the IrOF2⁺ + F dissociation pathway of isolated IrOF3⁺ was studied in ωB97M-V//ωB97X-D3(BJ) (remark: not checked against measurements), where its dissociation energy D_0 equals 1.91 eV.
a rearranged form of bare β-Si3N4(0001), after replacing 2 N by 3 O at 0.7 places per nm² (A = 1.50 nm² per surface cell) was studied in rev-vdW-DF2//r2SCAN+rVV10, where its ΔE_vac vs. the unmodified surface (referenced to the potential deep in the slab) equals 0.07 eV.
The reaction Ru(cymene)(chd) → C16H21Ru* + H* (by C-H scission; Ru(cymene)(chd) = (1,3-cyclohexadiene)(p-cymene)ruthenium) at a full inhibitor layer of acetic acid (bound by AcOH → C2H3O2* + ½ H2; 7.6 per nm²), less one molecule per cell, on clean Ru(0001) surface (1.57 nm² periodic slab, gas held at 10 Pa) was studied in transition-state theory on optB88-vdW//r2SCAN+rVV10 (remark: not checked against measurements; assumes that the H is carried off; with estimated vibrations), where its log10 of the net rate per site in s⁻¹ at 150 °C, ignoring competing reactions equals -13.7, its log10 of the net rate per site in s⁻¹ at 250 °C, ignoring competing reactions equals -11.6 and its log10 of the net rate per site in s⁻¹ at 350 °C, ignoring competing reactions equals -10.2.
Within r2SCAN ΔSCF on r2SCAN+rVV10 geometries, a C atom (in C6H15HfN2; bonded to 3 H and N; one of 2 alike) of the adsorbed product of the step O-Hf(NEtMe)3* → O-Hf(NEtMe)(NMeCHMe)* + HNEtMe (earlier: Hf(NEtMe)4 binds at O-H and loses NEtMe as HNEtMe) on hydroxylated monoclinic HfO2 (-111) facet with 2.3 terminal OH and 2.3 μ-OH groups per nm² (0.76 nm⁻² coverage) (remark: not checked against measurements; the product may have lower forms) is found to have a change in C 1s binding energy from its value for C bonded to 3 H and one N in tetrakis(ethylmethylamido)hafnium(IV) vapour of -0.18 eV, a C 1s initial-state shift vs. C bonded to 3 H and N in TEMAHf vapor of 0.70 eV and a C 1s final-state shift vs. C bonded to 3 H and N in TEMAHf vapor of -0.88 eV.
The nearest metal to an H on metal at an O vacancy holding one H (charge +1) in amorphous ternary oxide containing gallium and zinc in a mole ratio of 2 to 1 was studied in LAK on r2SCAN geometries (remark: such values missed their lab check; a learned potential made the glass; some sites include a lasting rearrangement of the glass), where its mean absolute ⁷¹Ga NQCC (C_Q) across 6 sites where that atom is Ga equals 18.8 MHz, its min abs(C_Q) of ⁷¹Ga for 6 sites with Ga as that atom equals 14.1 MHz, its ⁷¹Ga QCC magnitude (C_Q), max. of 6 sites where the metal is Ga equals 21.1 MHz and its 1σ dispersion of the absolute quadrupole coupling constant C_Q of gallium-71 over 6 sites occupied by gallium equals 2.7 MHz.
Within r²SCAN, Mo in an interstitial position (Mo_i) in trigonal niobium subnitride (P-31m) (remark: not checked against measurements; a lower, disordered structure isn't counted) is found to have a dissolution energy of Mo, referenced to bulk Mo of 6.65 eV.
Within r²SCAN, an O atom (bonded to 2 Ga and 1 Zn; 3.09 Å from the defect) at an O vacancy (charge +2; the missing O was bonded to 1 Ga and 2 Zn; nearest metals Zn at 2.5 Å, Zn at 2.5 Å, Ga at 2.9 Å, Ga at 3.1 Å and Ga at 3.4 Å) in amorphous Ga-Zn oxide (Ga:Zn = 1:2) (remark: such values missed their lab check; a learned potential made the glass; includes a lasting rearrangement of the glass; the sign means little, as η is near 1) is found to have a ¹⁷O quadrupolar coupling constant C_Q of -4.37 MHz and an EFG tensor asymmetry of 0.92.
one Li atom on free-standing monolayer 1H-MoS2 with two S vacancies, one in each face and as close as they can be was studied in rev-vdW-DF2 on r2SCAN+rVV10 geometries (remark: the same calculation in r2SCAN+rVV10 missed its lab check), where its E_bind at the most favourable binding site, free-atom reference, positive when bound equals 2.46 eV and its energy at the most stable site relative to an adatom on the pristine sheet equals -0.74 eV.
Within DD-PBE0, H interstitial in amorphous In-Zn-O (In:Zn = 1:3) (153-atom supercell, sample 1) (remark: a learned potential made the glass; the activation energy is too high, to judge by measurements) is found to have a long-range migration barrier from the lowest-energy site, charge state +1 of 1.22 eV.
A top Si atom (originally bonded to 4 O) on amorphous SiO2 with 1.4 free OH per nm² (1.45 nm² cell) was studied in r2SCAN+rVV10 (remark: one patch of a glass that a learned potential made; the site is in a strained three-membered ring; the surface is metastable, as it has a lower form), where its Si Bader charge equals 3.34 e and its minimum Si-surface bond length equals 1.62 Å.
Within r2SCAN+rVV10//rev-vdW-DF2, the dissociation of CH2NH* into CH2N* and H* on the Si-terminated HfSi(210) surface (lattice parameters b < c < a) (remark: the same calculation in rev-vdW-DF2 missed its lab check) is found to have a transition-state energy relative to the adsorbed reactant of 1.11 eV and an E_TS − E(gas-phase reactant) of -0.91 eV.
Within ωB97M-V//ωB97X-D3(BJ), anion dissociation (YF2⁻ → YF + F⁻, gas phase) (remark: not checked against measurements) is found to have a dissociation energy D_0 of 4.06 eV.
An O vacancy holding two H (charge +1; as H2; the missing O was bonded to 3 Ga; nearest metals Ga at 2.2 Å, Ga at 2.2 Å, Ga at 2.5 Å, In at 3.5 Å and Ga at 3.7 Å) in amorphous ternary oxide containing indium and gallium in a mole ratio of 1 to 5 was studied in HSE06 on r2SCAN geometries (remark: not checked against measurements; a learned potential made the glass; it may ionize in a larger cell; this form is never the stable one in HSE06), where its standard deviation of the full EPR spectrum due to In, Ga and H hyperfine splittings equals 64.3 mT, its rms width of the whole ESR spectrum from In, Ga and H hyperfine coupling with the dominant nucleus omitted equals 37.3 mT and its participation ratio (PR) of the spin density as a fraction of a roughly 180-atom cell equals 0.048.
Within PBE0-D3(BJ)//ωB97X-D3(BJ), the gas-phase abstraction TiF4 + SiCl3 → TiF3 + SiCl3F (remark: the same calculation in ωB97M-V missed its lab check on activation energies) is found to have an enthalpy barrier at 298 K with respect to the free reactants on the doublet potential energy surface of 30.8 kJ/mol.
Within HSE, an added C atom (bonded to 1 O at 1.36 Å, 1 C at 1.45 Å and 1 Si at 1.95 Å; 0.4 Å into the amorphous SiO2 from the interface at the C face (000-1) of 4H-SiC) at interstitial C (charge -1; spin moment 1 μB; 0.4 Å into the amorphous SiO2 from the interface at the C face (000-1) of 4H-SiC) in a stack of SiO2/4H-SiC (polar faces, model 3) (remark: one small model of the interface; a lower structure may be missing) is found to have an IAO atomic charge of carbon in the electronic ground state of -0.18 e.
Within GGA-PBEsol, polar o-Hf0.5Zr0.5O2 with 3.12% of the cations replaced by Mg and 1.56% of the O sites left vacant as compensation ((111) thin film, in-plane biaxial strain -2%, one Zr16Hf15MgO63 quasirandom supercell, homogeneous ferroelectric switching along the Pbcm path in which O²⁻ penetrates the cation planes) (remark: not checked against measurements) is found to have a polarization reversal barrier of 134.3 meV per formula unit, an E_reversed − E_initial (dopants fixed in place) of 1.5 meV per formula unit and a half of the polarisation reversal 2P_s along the c-axis of 64.8 μC/cm².
Interstitial H at the Si-core 90° Lomer dislocation in cubic carborundum (F-43m) (Burgers vector 1/2⟨110⟩, line along ⟨110⟩, glide plane (001), core structure: 5/7 ring, one defect per 12.3 Å of line) was studied in r²SCAN (remark: the crystal between the cell's cores is strongly sheared), where its nearest-neighbor distance of H at the dislocation core, charge state +1 equals 1.12 Å, its q_Löwdin(H) at the dislocation core, defect charge q = +1 equals 0.13 e, its core-centre distance of the minimum-energy site, charge +1 equals 0.6 Å and its excess Voronoi volume, in the undecorated dislocation core, of the lowest-energy site for defect charge +1 equals 15.2 %.
A W substitutional on Al (WAl) in 2H-aluminium nitride (defect charge +3, conc. 1E20 cm-3, temp. 300 K, relaxation-time approx., w/o free-carrier scattering) was studied in HSE06 (partly with r2SCAN force constants) + T-matrix and Boltzmann transport (remark: the same calculation in r2SCAN missed its lab check on dopants that give free carriers; the defect's scattering is probably a little low), where its frequency up to which the spectral thermal conductivity integrates to 50% of κ_lat equals 5.5 THz and its MFP below which phonons contribute 50% of the lattice thermal conductivity equals 41 nm.
Within HSE06-D3(BJ)//r2SCAN+rVV10, the etch step (*Ge)3GeH + HF(g) → (*Ge)2GeHF + *GeH (HF breaking the Ge-Ge back bond) on H-terminated Ge(111) (one H per surface Ge atom) (1.25 nm² slab model) (remark: its k-points omit Γ, so the gap may be too wide) is found to have a calculated gap between the highest occupied and lowest unoccupied levels of the thin slab before reaction, including surface states of 1.82 eV, an E_HOMO (slab, before reaction, vs. vacuum) of -4.86 eV, a pre-reaction lowest unoccupied energy level of the slab with respect to vacuum of -3.04 eV, a calculated band gap of the thin slab at the transition state, including surface states of 1.80 eV and a calculated thin-slab energy gap with the products still on the surface, taking surface states into account of 1.81 eV.
Within RPBE//r2SCAN+rVV10, the etch step (*Ge)2(*SiCl)SiCl + HCl(g) → (*Ge)2SiCl2 + *SiHCl (HCl breaking the Si-Si dimer bond; Ge in place of two of the site's Si neighbours) on Si(100)(2×1)-Cl, one Cl atop each dimer atom (A = 1.18 nm² per surface cell) (remark: not checked against measurements) is found to have an adsorption energy of the reactant in the initial state, negative when bound of 0.05 eV and an E(product) − E(separated reactants) of 0.80 eV.
Within HSE06 ΔSCF on r2SCAN geometries, the nearest metal to an H on metal at an O vacancy holding one H (charge +1) in amorphous oxide with a metal composition of In:Ga:Zn = 2:1:2 (remark: not checked against measurements; a learned potential made the glass; without the cell's charged background, about 0.2 eV higher per unit of positive charge; some sites include a lasting rearrangement of the glass) is found to have a Zn 2p BE shift vs. the defect-free film's Zn mean (average of 4 Zn sites) of 0.44 eV, a Zn 2p XPS binding-energy shift from the element's average in the defect-free film (lowest of 4 sites occupied by Zn) of 0.04 eV and a Zn 2p binding energy minus its mean over Zn atoms in the defect-free film, highest of 4 sites where the atom in question is Zn of 0.68 eV.
a shorted capacitor of polar (Pca21) ZrO2 (001) between Ni-ended NiSi2(001) electrodes (8 cation planes thick, fluorite-type NiSi2 strained to fit the film, abrupt single-domain model, polarization counted from cubic fluorite) was studied in PBEsol on r2SCAN+rVV10 geometries (remark: the same calculation in HSE06 missed its lab check; the electrode is strained by up to 5.8%), where its electron barrier height for polarization directed away from the interface equals 2.07 eV, its electron Schottky barrier height with polarization pointing toward the interface equals 2.22 eV, its p-type SBH (polarization away from the interface) equals 1.75 eV and its Φ_p (P pointing toward the interface) equals 1.60 eV.
A vacancy on the N sublattice (VN) in orthorhombic disilicon dinitride oxide (Cmc21) (overall spin moment 0 μB when the defect charge is -1, 1 μB when it is -2) was studied in DD-r2SCAN (remark: such barriers missed their lab check, and real ones can be far lower), where its classical electron capture barrier at charge -1 from the configuration coordinate diagram equals 0.00 eV and its nonradiative electron capture barrier in the Marcus approximation, charge state -1 before capture equals 0.00 eV.
sulfur on Si sites in the tetragonal WSi2(110) / N-terminated TiN(111) coincidence interface (area per solute 0.71 nm², supercell with 4:9 surface cells, rotation angle 0.2°, in-plane strains in TiN of 1.2% and 0.4%) was studied in r²SCAN (remark: not checked against measurements; an idealized interface, with no sites tried inside the TiN), where its energy change on moving the solute from a substitutional site in bulk WSi2 to the most stable segregation site equals -1.80 eV.